At the r2SCAN+rVV10 level, CdHg2S2Br2 (space group I2_12_12_1) shows a crystal density of 6.28 g/cm^3, an energy above the convex hull of competing phases of 16 meV/atom and an energy of cohesion of 2.28 eV/atom.